Computed values

Formula  Symmetry  System  Method  Result
Fe3C2(110) surface  I4/mmm, tetragonal  6.0 Å thin film  DFT (PBE)  N(E) within ~0.2 eV of E_F 0.712 states/eV per atom; spin polarisation near the Fermi level -35.27 %; largest atomic spin magnetic moment 2.114 μ_B
NiW  -  (110) slab, ca. 9 Å thick  DFT (LDA)  N(E) within ~0.2 eV of E_F 0.916 states/eV per atom